{"formula": "Cu", "sg": "Fm-3m", "case": "Os on Cu's site at the extrinsic stacking fault on (111)", "xc": "RPBE on r2SCAN geometries", "remark": "not checked against measurements", "segregation energy (on the site nearest the fault plane, negative if bound) [eV]": 0.035, "segregation energy (on the lowest site near the fault, negative if bound) [eV]": 0.013}
{"formula": "rhodium metal", "sg": "#225", "case": "rhodium vacancy at a coherent twin boundary with (111) as the twin plane", "xc": "RPBE on r2SCAN geometries", "remark": "not checked against measurements", "segregation energy (on the site nearest the fault plane, negative if bound) [eV]": -0.130}